First-principles data

r2SCAN run on Nb5W4Co in P4/mmm finished: atomic volume = 16.3 A^3/atom